DFT results

r²SCAN+rVV10 run on Ba8Sb3AsBr4 in R-3m finished: field gradient Vzz (Sb) = 5.34 ×10²¹ V/m², field gradient's asymmetry (Sb) = 0.24, quadrupole coupling size (Sb) = 70.1 MHz, highest NQR line (Sb) = 20.8 MHz, field gradient Vzz (As) = 3.66 ×10²¹ V/m², field gradient's asymmetry (As) = 0.00
r²SCAN+rVV10 shifted to the HSE06 gap run on BaSnS2 in Pm finished: refractive index at 589 nm (at 51° from c) = 2.79, refractive index at 589 nm (at 36° from a) = 2.91, refractive index at 589 nm (along b) = 3.68
r²SCAN+SOC run on TiTa(PO4)3 in R3c finished: valence spin splitting = 0.00 meV, conduction spin splitting = 0.00 meV
DFT-r2SCAN run on Sn2GeF6 in P-1 finished: electron mass (at 20° from the normal to the bc plane) = 0.43 m_e, electron mass (at 10° from [111]) = 1.5 m_e, electron mass (at 6° from [01−1]) = 2.9 m_e